Computed values

We ran SevenNet-0 (machine-learned potential) on AlGaIn₂S₆ (P-6m2) (remark: without LO-TO splitting) and found that its maximum zone-center phonon frequency (no LO-TO splitting) is 384 cm^-1.

We ran PET-OMat-S+D3(BJ) (machine-learned potential) on Cd₃SeTe₂ (Imm2) (+0.75% (001) biaxial strain) and found that its strain energy is 0.419 meV/atom and its average in-plane normal stress (+ tensile, − compressive) is 0.269 GPa.

We ran r2SCAN on AlGa₂Sb₃ (P3m1) and found that its volume per atom is 29 A^3/atom.

When L12 Fe₃Ga (-2.4% [001] uniaxial strain) is calculated with PBE, the lowest zone-centre optic mode frequency (negative when imaginary) is 179.5 cm^-1.

When MoSe₈V₂W (P-6m2) is calculated with rev-vdW-DF2, the formation energy is -0.7 eV per atom.

When O₂SnZn (P4mm) is calculated with LDA, the formation energy is -1.3 eV per atom.

When Al₄BaNiO₈ (Imm2) is calculated with PBE+U, the total magnetic moment per atom is 0.1 μB/atom.

We ran PBE on GaInMg₂O₅ (P6₃/mmc) and found that its volume per atom is 12 A^3/atom.

When Pd (Fm-3m) is calculated with GFN1-xTB (tight binding), the GH is 12.65 GPa, the E_Hill is 36.92 GPa, the elastic stiffness constant C11 is 154.9 GPa, the elastic stiffness constant C12 is 147.1 GPa, the elastic stiffness constant C44 is 26.31 GPa and the VRH Poisson's ratio is 0.459. Experimentally, it has a shear modulus of 44.1 GPa (polycrystal, 293 K), a Young's modulus of 117 GPa (fcc), a C11 of 227.1 GPa (cubic, single crystal), a C12 of 176.04 GPa (fcc, single crystal, 300 K, adiabatic), a C44 of 71.7 GPa (single crystal, 300 K, adiabatic) and a Poisson's ratio of 0.39 (296 K, annealed).

When LiAsO2 (R-3m) is calculated with PBE+D3(BJ), the volume per atom is 11 A^3/atom.

We ran LDA on In3AlGaN2Sb3 (Cm) and found that its average DOS within approximately ±0.2 eV of the Fermi level is 0.186 states/eV per atom.

We ran SevenNet-0 (machine-learned potential) on ordered Zr₀.₆Ti₀.₄N (C2/m) (-4.5% (100) biaxial strain) and found that its volume per atom is 11 A^3/atom.